Calculated properties

When intermetallic Ba3Au3Zn (C2/m) is calculated with r2SCAN, the states at the Fermi level is 0.66 per eV per atom. We ran r2SCAN on InSbO3 (R3m) and found that its energy above hull is 78 meV/atom, its cohesive energy is 4.24 eV/atom, its density is 5.99 g/cm³ and its formation energy with spin-orbit coupling is -1.543 eV/atom. When the copper gold sulfide Cu3AuS2 (P1) is calculated with r²SCAN shifted to the HSE06 gap, the refractive index at 589 nm (at 35° from a) is 3.22, the refractive index at 589 nm (at 27° from c) is 3.63 and the refractive index at 589 nm (at 48° from b) is 4.09. We ran r²SCAN+rVV10 on intermetallic Ho6CoBi2 (P-62m) and found that its electrons per atom (filled shells, Bi 6p) is 3.7 and its band centre from the Fermi level (filled shells, Bi 6p) is -3.04 eV. We ran r²SCAN+rVV10 on C13H9N4S3 (P-1) and found that its electrons per atom (filled shells, C 2p) is 2.5, its band centre from the valence band top (filled shells, C 2p) is -6.41 eV, its electrons per atom (filled shells, H 1s) is 0.6, its band centre from the valence band top (filled shells, H 1s) is -7.00 eV, its electrons per atom (filled shells, N 2p) is 3.3 and its band centre from the valence band top (filled shells, N 2p) is -5.34 eV. We ran r2SCAN on intermetallic Ca2RhCu (P2_1/m) and found that its colour CIELAB (L*) is 75, its colour CIELAB (a*) is 0.00, its colour CIELAB (b*) is 2 and its colour CIELAB (C*) is 2. We ran r2SCAN on the rubidium copper zinc fluoride Rb2CuZnF6 (I4/mmm) and found that its hole mass (in the ab plane) is 5.2 m_e and its hole mass (along c) is 1.4 m_e. We ran r2SCAN on the 119Sn Mössbauer spectrum of SnSi23 (Pm-3n) and found that its isomer shift against CaSnO3 or SnO2 (Sn) is 3.23 mm/s and its quadrupole splitting (Sn) is 0.00 mm/s. We ran r²SCAN+U on FrMnF4·2H2O (C2/c) and found that its hole mass (at 6° from the normal to the ab plane) is 6.8 m_e, its hole mass (at 6° from a) is 14 m_e and its hole mass (along b) is 17 m_e. When the strontium phosphide Sr2P3 (P2_1/c) is calculated with r²SCAN+rVV10, the nearest neighbours (P–P) is 2.24 Å and the nearest neighbours (Sr–P) is 2.98 Å. When YP7 (P21/c) is calculated with r2SCAN, the energy of formation is -0.44 eV per atom. When BaTh2S5 (P21/c) is calculated with r²SCAN+rVV10, the elastic constant (C11) is 133 GPa, the elastic constant (C12) is 52.6 GPa, the elastic constant (C13) is 49.2 GPa, the elastic constant (C22) is 121 GPa, the elastic constant (C23) is 42.1 GPa and the elastic constant (C33) is 102 GPa. When BaP4O11 (P2_1/c) is calculated with r2SCAN, the elastic constant (C11) is 36.5 GPa, the elastic constant (C12) is 11.2 GPa, the elastic constant (C13) is 42.9 GPa, the elastic constant (C22) is 35.5 GPa, the elastic constant (C23) is 12.5 GPa and the elastic constant (C33) is 51.9 GPa. We ran r2SCAN on ScHf3Si4 (Pm) and found that its states at Fermi level with spin-orbit coupling is 0.41 per eV per atom and its cohesive energy with spin-orbit coupling is 5.93 eV/atom. We ran r2SCAN on intermetallic TiRhGa5 (P4/mmm) and found that its unscreened plasma energy of free electrons is 5.23 eV, its least unscreened plasma energy over polarisations is 4.13 eV, its lowest plasmon is 15.15 eV, its sunlight absorbed by an opaque piece is 44 %, its daylight through a 10 nm film is 21 % and its width of hyperbolic range is 0.00 eV. When the calcium lanthanum magnesium germanide CaLaMg2Ge2 (P-3m1) is calculated with r2SCAN, the nearest neighbours (Mg–Ge) is 2.69 Å, the nearest neighbours (Ca–Mg) is 3.14 Å and the nearest neighbours (La–Ge) is 3.34 Å. We ran r2SCAN on the niobium aluminum antimonide Nb2AlSb3 (P-4m2) and found that its mean interband ε2 from 800 to 2500 nm is 17. When the strontium indium titanium sulfide Sr2InTiS5 (Cmc2_1) is calculated with r2SCAN, the distance to the next valence band of its spin is 1.54 eV. When W2Pd9Cu (P4/mmm) is calculated with r2SCAN, the net moment is 0.00 μB per atom. We ran r2SCAN on intermetallic Y3In4 (Immm) and found that its plasma frequency is 3.75 eV, its rms Fermi velocity is 5.33 ×10⁵ m/s, its resistivity times mean free path is 19.8 ×10⁻¹⁶ Ω m², its lowest plasma frequency is 2.70 eV, its highest plasma frequency is 4.87 eV and its resistivity times mean free path along best axis is 13.0 ×10⁻¹⁶ Ω m². We ran r2SCAN on intermetallic TiPdAuZn (F-43m) and found that its reflectance (450 nm) is 41 %, its reflectance (550 nm) is 47 %, its reflectance (633 nm) is 45 % and its reflectance (650 nm) is 46 %. When intermetallic Ca2Ga (P-62m) is calculated with r2SCAN, the interband ε2 (3 eV) is 6.6 and the interband ε2 (5 eV) is 4.8. When Ca2FeO3Br (P4/nmm) is calculated with r²SCAN+U+rVV10, the electrons per atom (filled shells, Fe 3d) is 5.7, the band centre from the valence band top (filled shells, Fe 3d) is -5.30 eV, the electrons per atom (filled shells, O 2p) is 5.3, the band centre from the valence band top (filled shells, O 2p) is -2.57 eV, the electrons per atom (filled shells, Br 4p) is 5.7 and the band centre from the valence band top (filled shells, Br 4p) is -2.13 eV. When intermetallic La2Rh3Sn5 (Cmc2_1) is calculated with r2SCAN, the plasma frequency is 2.85 eV, the rms Fermi velocity is 3.60 ×10⁵ m/s, the resistivity times mean free path is 24.4 ×10⁻¹⁶ Ω m², the lowest plasma frequency is 1.46 eV, the highest plasma frequency is 4.18 eV and the resistivity times mean free path along best axis is 12.7 ×10⁻¹⁶ Ω m².